r2SCAN run on La at the Σ5 (310)[001] symmetric tilt grain boundary in bcc Mo, substituting on the most compressed Mo site, one solute atom per 0.78 nm² (remark: this method missed its lab check) finished: energy of the segregated solute minus that of the solute on a substitutional site in bulk Mo = -0.13 eV